Computed values

compound  symmetry  system  method  volume [Å³/atom]
C20H10N4S2  P-1  at 1 GPa  rVV10  10.4